Computed values

At the HSE06+D3 level, CrF3 in R-3c (remark: D3 may have made this false; in its own antiferromagnetic order) shows a magnetization M of 0.00 μB per atom. At the r2SCAN meta-GGA level, scheelite-type zirconium germanate shows a cohesive energy per atom of 6.26 eV atom⁻¹.